In7Cs2Sb [P-4m2, tetragonal] was studied in r2SCAN meta-GGA, where its B0 equals 28 GPa. Within r²SCAN, for the best-conducting or the mean polarisation, Ho5S7 [C2/m] is found to have a lowest plasmon energy for the most conductive or the average polarisation of 1.27 eV. orthorhombic zirconium(IV) nitride was studied in r²SCAN with independent particles and HSE06's gap, at long wavelengths, where its long-wavelength birefringence in the independent-particle approximation equals 0.147 and its static refractive index in the independent-particle approximation equals 2.97. Experiment gives Zr3N4 (phase not stated) a refractive index of 3.2. Within r2SCAN meta-GGA, KGdS4 [P4/nbm] is found to have an average volume per atom of 23.6 A^3/atom. Within r2SCAN meta-GGA, CsY3Cu2Te6 [C2/m] is found to have an average volume per atom of 33.0 A^3/atom. Sr5As3Cl [P6_3/mcm, hexagonal] was studied in r²SCAN+rVV10, where its G equals 23 GPa and its E equals 58 GPa. Sr3MgSi2O8 [C2/c] was studied in r2SCAN meta-GGA, where its fraction of the positive contribution to thermal expansion canceled by modes with negative Grüneisen parameters at 300 K (r2SCAN) equals 0.00 %, its αV/3 at 300 K (r2SCAN, full QHA) equals 11.0 ppm/°C and its thermal expansion mismatch (r2SCAN mean αL over 300–1000 K vs. 5 × 10⁻⁶/K) equals 6.76 ppm/°C. The (100) surface of Sn3Te2Se [Pnma] was studied in r²SCAN+rVV10, where its surface energy per unit area equals 0.25 J/m2. In3ZnSc4 [Im-3m, cubic] was studied in phonons alone in r²SCAN, at 300 K, where its electronic mean free path ℓ at T = 300 K calculated with r²SCAN equals 9.3 nm. Cu2CaO4 [I4_1/a, tetragonal] was studied in r²SCAN+U, where its a-axis lattice thermal conductivity κ_lat at 300 K (r2SCAN+U, phonon BTE) equals 15.11 W/(m K), its b-axis κL at 300 K from the phonon BTE with r2SCAN+U equals 15.11 W/(m K), its r²SCAN+U Boltzmann transport lattice thermal conductivity κ_lat along [001] at 300 K equals 20.03 W/(m K), its r2SCAN+U Boltzmann-transport lattice thermal conductivity κl along the highest-κ direction at 300 K equals 20.03 W/(m K), its phonon mean free path at 50% cumulative lattice thermal conductivity at 300 K (BTE, r2SCAN+U) equals 60.1 nm and its average κL at 300 K without isotope scattering (r2SCAN+U, phonon BTE) equals 16.96 W/(m K). the stillwellite-type barium borophosphate(10-10) surface was studied in r²SCAN+rVV10, where its surface energy per unit area equals 0.69 J/m2. Within r2SCAN meta-GGA, TiPrN2 [Pmmn, orthorhombic] is found to have a heat of formation of -1.68 eV per atom. Within r²SCAN+rVV10, the Be2GeSiN4(100) surface [Pc, monoclinic] is found to have a surface energy per unit area of 2.58 J/m2. Within the Boltzmann equation for a metal (on r²SCAN's electron-phonon coupling, with PBEsol's spin-orbit correction), Pd4Hf3Ge4 [Immm, orthorhombic] is found to have an electron MFP at 300 K (r²SCAN, incl. SOC correction if any) of 9.4 nm, an electron-phonon resistivity ρe-ph at T = 300 K of 70.23 uOhm cm, a r2SCAN resistivity of a square wire of width 8 nm at 300 K, including any spin-orbit correction of 78.2 uOhm cm, an electron transport relaxation time τtr at 300 K (Drude model, r2SCAN, incl. any SOC correction) of 19.4 fs, a ρ_max/ρ_min over directions (r2SCAN, SOC-corrected where applicable) of 3.89 and an electrical resistivity due to phonon scattering at 300 K in the direction of highest conductivity (r²SCAN plus any spin-orbit coupling correction) of 44.88 uOhm cm. SnNi5Se2 [I4/mmm, tetragonal] was studied in GGA-PBEsol, where its average volume per atom equals 15.0 A^3/atom. Ag3Cu7 [P4/mmm, tetragonal] was studied in r²SCAN+rVV10, where its computed VBM–CBM gap equals 0.00 eV. Within HSE06 hybrid DFT, Ga2SrN2 [R-3m, rhombohedral] is found to have a computed lowest direct bandgap of 1.77 eV. Sb3AsS6 [Pmc2_1, orthorhombic] was studied in HSE06+D3, where its computed lowest direct bandgap equals 1.39 eV, its computed band-gap energy (incl. SOC) equals 1.35 eV, its ρ equals 4.72 g/cm^3 and its energy above the convex hull of competing phases equals 17 meV atom⁻¹. CaTi2O4 [Cmcm] was studied in r²SCAN, for the best-conducting or the mean polarisation, where its lowest plasmon energy for the most conductive or the average polarisation equals 2.23 eV. Within r2SCAN meta-GGA, Hg2Mg [I4/mmm, tetragonal] is found to have a G of 11 GPa and an E of 32 GPa. AgSrGe2 [Cmcm, orthorhombic] was studied in Meep, on r²SCAN, where its wire-grid polarizer extinction ratio at 365 nm equals 25.3 dB and its TM transmittance of the wire-grid polarizer at 365 nm equals 65 %. ZnCo3GdB [P6/mmm, hexagonal] was studied in phonons alone in PBEsol, with the spins held in order, at 300 K, where its phonon-limited electron mean free path at 300 K equals 10.0 nm and its electron-phonon resistivity ρe-ph at T = 300 K equals 18.95 uOhm cm. AlIn2P3 [I-4m2, tetragonal] was studied in r²SCANh, where its electronic contribution to the dielectric constant equals 8.30, its minimum optical phonon frequency at q = 0 equals 69 cm⁻¹ and its highest zone-centre vibrational frequency including the LO shift equals 440 cm⁻¹. Within r²SCAN+U, with HSE06's ε∞, Ca2VO3 [P-3m1] is found to have a highest zone-centre vibrational frequency including the LO shift of 594 cm⁻¹ and a largest principal refractive index of 2.03. La2BaO4 [Pnma, orthorhombic] was studied in HSE06 hybrid DFT, where its net spin moment equals 0.00 μB per atom. Mg3WO6 [P21/c] was studied in r2SCAN meta-GGA, where its average volume per atom equals 10.2 A^3/atom. Li5YS4 [Immm] was studied in r²SCAN+rVV10, where its heat of formation equals -1.71 eV per atom. Within r²SCAN, from the Fermi surface, NbBa2O4 [I4/mmm, tetragonal] is found to have an average plasma frequency ωp of 2.75 eV. the SnPbTe2(01-18) surface [R-3m, rhombohedral] was studied in r²SCAN+rVV10, where its surface energy per unit area equals 0.42 J/m2. Within isotropic Eliashberg theory in PBEsol, Bi4ZnLa2 [P-4m2, tetragonal] is found to have a superconducting Tc within the isotropic approximation to Eliashberg theory of 0.0 K. Zn2Pd6Y3 [Im-3m, cubic] was studied in r2SCAN meta-GGA, where its B0 equals 104 GPa. AlGeO2 [R-3m, rhombohedral] was studied in linear response in r²SCAN, where its dimensionless e-ph coupling constant equals 0.67.